formula, case, method, remark, base-10 logarithm of the zero-point-corrected forward rate in s⁻¹ at 125 °C, base-10 logarithm of the zero-point-corrected forward rate in s⁻¹ at 400 °C
a Si dangling bond (backed by two N and one O) near the interface of Si4O5N2 on Si(001), "1.9 Å into the amorphous Si4O5N2 from interface 1, total charge 0, reaction: Si• + H2S → Si-SH + H", HSE06 + transition-state theory with a kT/h prefactor, one path at one site in one model; not checked against measurements, 7.1, 9.7